Computed values

formula & space group & system & method & remark & result \\
\hline
monoclinic HfO2 & P21/c & Sc on Hf's site next to a vacancy of O, on the O site with 4 Hf neighbours at a mean 2.20 Å, net spin 1 μB at charge 0 and 0 μB at charge -1, in a metastable form at charge 0 & HISS & - & ΔQ in the one-dimensional configuration coordinate diagram (0/-1) 2.81 amu^½ Å; largest single-atom relaxation between charge states 0 and -1 0.11 angstrom \\
a-GaZnO (Ga:Zn = 1:1) & - & Ga atom (bonded to 4 O; 3.19 Å from the defect) at interstitial H (charge -1; as H on metal; nearest metals Ga at 1.6 Å, Zn at 1.7 Å, Zn at 2.7 Å, Ga at 2.7 Å and Ga at 3.2 Å) & r2SCAN & not checked against measurements; a learned potential made the glass; usually not the lowest form at this charge; includes a lasting rearrangement of the glass; without the cell's charged background, about 0.2 eV higher per unit of positive charge; with the core hole its sign may differ & initial-state Ga 1s core-level shift (CLS) from the mean Ga binding energy in the defect-free film 0.25 eV; defect-induced initial-state shift in the Ga 1s binding energy of the same atom 0.07 eV \\
cleavage of CH2CHCH2* into CH2CCH2* + H* on a NiSi2(111) slab terminated by Si and pre-covered by 5.2 CH3 per nm² & - & supercell area of 1.15 nm² & r2SCAN+rVV10//rev-vdW-DF2 & not checked against measurements & reaction energy E_rxn, non-interacting separate adsorbates 0.08 eV \\
vapor-phase conversion of RhCl(CO)2 and In(CH3)3 into Rh(CH3)(CO)2 and In(CH3)2Cl by exchange of ligands & - & - & ωB97X-D3(BJ) & - & ΔS_rxn at 298 K and 1 bar -2.7 J/(mol K); ΣZPE(products) − ΣZPE(reactants) 1.0 kJ mol⁻¹ \\
amorphous In-Ga-Zn oxide (In:Ga:Zn = 2:1:3) & - & O atom (bonded to 1 Ga and 2 Zn; to 1 In and 3 Zn without the defect; 2.83 Å from the defect) at interstitial H (charge -1; as H on metal; nearest metals Zn at 1.7 Å, Zn at 1.7 Å, Zn at 2.6 Å, Zn at 2.7 Å and Zn at 3.0 Å) & LAK on r2SCAN geometries & such values missed their lab check; a learned potential made the glass; usually not the lowest form at this charge; includes a lasting rearrangement of the glass & ¹⁷O NMR quadrupolar coupling parameter C_Q 2.77 MHz \\
a free-standing (001) film of 6 cation layers cut from monoclinic (P21/c) HfO2 & - & 2×1 cell, bare, doped with 2 Nd for Hf and 1 O vacancy per 53 Å² cell, dopants in the middle layers & r2SCAN+rVV10 & not checked against measurements; the doped film is only metastable & average ECN of Nd 6.6; average Nd bond length 2.367 angstrom; mean Bader charge qB of neodymium 2.17 e; smallest neodymium–neodymium spacing 5.99 angstrom; minimum Nd–oxygen vacancy separation 1.89 angstrom; mean change in the vectors of bonds distant from the dopant sites 0.10 angstrom \\
ZnO & - & Os-on-Zn substitution, charge +1, spin 3/2, about Cs symmetry, nucleus: Zn with 4 O at 1.92 to 2.07 Å, 2.96 Å from the atom with the most spin, mean of 2 alike & r2SCAN on HSE06 geometries & the ground state is unsure & ⁶⁷Zn quadrupolar coupling constant CQ 27.1 MHz; integrated spin magnetization in the atom's Voronoi volume 0.007 electrons \\
C_O accompanied by added F near the interface of an a-SiO2 layer on a-InGaZnO4 (model #2) & - & 3.7 Å into the a-InGaZnO4 from interface 1 & TASK & one site in one model; the glass itself may hold the carrier; includes a wider rearrangement of the stack; an unsure charge correction; the same calculation in HSE06 missed its lab check & thermodynamic charge-state transition energy (+5/+3) measured from the valence band top of amorphous InGaZnO4 1.91 eV; thermodynamic charge-state transition energy (+3/+1) measured from the valence band top of amorphous InGaZnO4 2.37 eV \\
noncentrosymmetric orthorhombic Pca2₁ polymorph of ZrO2 & - & (011)-oriented layer strained biaxially by +2%, whole-crystal polarization flip by way of the tetragonal polymorph & r2SCAN & not checked against measurements & polarization switching barrier 40.5 meV per formula unit; spontaneous polarization Ps (half the switched charge along c) 44.9 μC/cm2 \\
rock-salt ZnO with 12.5% In substitution and 6.25% compensating cation vacancies (both per cation site) & - & cell and ions relaxed to zero stress, single Zn39In6O48 SQS cell & r2SCAN+rVV10 & - & V per cation 19.98 Å^3 \\
outward diffusion of B at the Ru(10-10) surface & - & 1.4 B atoms/nm², from its most stable site 2.15 to 4.3 Å deep to that up to 2.15 Å deep & RPBE + harmonic transition-state theory on rescaled rev-vdW-DF2 geometries and vibrations & not checked against measurements & base-10 logarithm of the rate constant in s⁻¹ at 200 °C -6.4; base-10 logarithm of the rate constant in s⁻¹ at 300 °C -3.0; base-10 logarithm of the rate constant in s⁻¹ at 400 °C -0.6 \\
Si3H8* dissociation to SiH3SiH2SiH2* + H* on the Co/Si termination of CoSi(100), Cp-precovered at 1.9 nm⁻² & - & supercell area of 1.56 nm² & rev-vdW-DF2 & this method missed its lab check on clean surfaces' barriers & Ea,app (from the gas-phase reactant) -2.85 eV \\
Ru2Al3 & I4/mmm & bound B–vacancy pair, with the vacancy on the Ru site,, 4 Ru and 1 Al neighbouring B, after migration of one Al from its own sublattice to that of Ru & r2SCAN+rVV10 on rescaled r2SCAN geometries & not checked against measurements & Eb of interstitial B to the vacancy (no ZPE, Eb > 0 for attraction) 1.38 eV; energy released when the vacancy captures an interstitial B atom (positive if exothermic, with r²SCAN zero-point correction) 1.41 eV \\
the reaction MoCl5* + Al* → MoCl4* + AlCl* on Mo(321) precovered with 5.4 Al per nm² & - & 1.11 nm² cell & r2SCAN+rVV10//rev-vdW-DF2 & the same calculation in rev-vdW-DF2 missed its lab check on clean surfaces' barriers; the clean surface was searched harder than the layer & difference in gas-referenced transition-state energy between the covered and clean surfaces (covered − clean) 2.42 eV \\
TiSi & Pnma & Ga-on-Ti substitution, chemical-potential range limited by precipitation of the pure elements or by vacancies forming spontaneously, without other compounds as competing phases & PBEsol on r2SCAN geometries & not checked against measurements & solution energy of Ga under Ti-rich conditions, relative to bulk Ga 3.57 eV; solution energy of Ga under Si-rich conditions, relative to bulk Ga 1.86 eV \\
In-Ga-Zn oxide (amorphous, 3:2:1 metal atomic ratio) & - & O atom (bonded to 1 In, 1 Ga and 1 Zn at 1.85 to 2.03 Å), quenched, defect-free, sample ID 6 & r2SCAN & such values missed their lab check; a learned potential made the glass & ¹⁷O NMR quadrupolar coupling parameter C_Q 5.58 MHz; η (EFG) 0.33 \\
reaction Al(C2H5)F* → AlF* + C2H5* on Al-terminated D0₂₃-ZrAl3(110) & - & - & optB88-vdW//rev-vdW-DF2 & this method puts whole depositions too far uphill & reaction energy E_rxn, non-interacting separate adsorbates 0.57 eV \\
CH3CHOH on Ir(111) + 2.5 Me-amd/nm² precoverage & - & 1.61 nm² cell, Me-amd: N,N'-dimethylacetamidinate & optB88-vdW//rev-vdW-DF2 & the same calculation in rev-vdW-DF2 missed its lab check on clean surfaces; the clean surface's cell may differ in width & change in adsorption energy relative to the clean surface (positive = weaker binding) 0.12 eV \\
a Ga vacancy near the interface of HfO2 on GaN(0001) & - & 6.1 Å into the GaN from interface 1, the Ga face, (0001), of GaN against HfO2, at a site bonded to 4 N & HSE06 & one site in one model; the defect moves or rebonds away from this site & spin-only total magnetic moment of the supercell, charge state +3 0.00 μB; minimum N–N distance across the vacancy (q = +3) 1.53 angstrom \\
ordered Hf0.5Zr0.5O2 & Pc & Sc-on-Hf substitution, polar orthorhombic phase, Hf and Zr in alternate (001) planes, charge 0, spin 1/2, about C1 symmetry, nucleus: O with 1 Sc at 2.16 Å, 1 Hf at 2.25 Å and 1 Zr at 2.27 Å, with the most spin & r2SCAN on HSE06 geometries & a lower, rearranged state exists & ¹⁷O quadrupolar coupling constant CQ -12.0 MHz; integrated spin magnetization in the atom's Voronoi volume 0.718 electrons \\
a-GaZnO (Ga:Zn = 1:2) & - & Ga atom (bonded to 4 O; 3.82 Å from the defect) at an O vacancy (charge 0; the missing O was bonded to 1 Ga and 3 Zn; nearest metals Zn at 1.4 Å, Ga at 1.7 Å, Zn at 2.5 Å, Zn at 2.7 Å and Zn at 2.8 Å) & LAK on r2SCAN geometries & such values missed their lab check; a learned potential made the glass & ⁷¹Ga NMR quadrupolar coupling parameter C_Q 20.0 MHz \\
theta-Al2O3 & - & H interstitial, M_tot = 1 μ_B at q = 0, M_tot = 0 μ_B at q = -1 & DD-r2SCAN + one-dimensional multiphonon theory with HSE06 coupling & one charge is never the lowest (negative U); such values missed their lab check badly, and real capture can be far faster & electron capture cross section by direct multiphonon emission at room temperature for the defect in charge state 0 4.3e-15 cm²; direct multiphonon hole capture cross-section at room temperature, charge state -1 2.1e-17 cm² \\
HfO2:Ca (Pca2₁, 6.25% cation-site substitution, 3.12% of O sites vacant for charge balance) & - & (001) film with εxx = εyy = 0% in the film plane, one Hf30Ca2O62 SQS supercell, all polar units switched together via the tetragonal phase & r2SCAN+rVV10 & the tetragonal structure is distorted & mean anion–cation relative displacement 0.493 angstrom; effective anion charge averaged over the switching path -1.95 e \\
(In, Ta) co-doped BaZrO3 perovskite (1 In and 1 Ta on Zr sites per 8 f.u.) & - & most favorable arrangement found, cell and ions relaxed, space group P-1, referred to pseudo-cubic axes a ≤ b ≤ c & PBEsol on r2SCAN+rVV10 geometries & not checked against measurements; its symmetry isn't settled & average Born effective charge of Ta along the a axis 7.23 e; average Born dynamical charge of Ta along b 7.23 e; avg. Ta Born effective charge (BEC, cc component) 6.57 e; average Born effective charge of In along the a axis 3.83 e; average Born dynamical charge of In along b 3.83 e; avg. In Born effective charge (BEC, cc component) 4.02 e \\